Simulation summary

crystal & symmetry & theory & refractive index at long wavelengths & electronic permittivity & refractive index at 589 nm & birefringence at long wavelengths & birefringence at 589 nm & onset of direct absorption at 1 per μm [eV] \\
\hline
NaCr5Se8 & C2/m & r2SCAN shifted to the HSE06 gap & 3.38 & 11.5 & 3.20 & 0.221 & 0.934 & 1.08 \\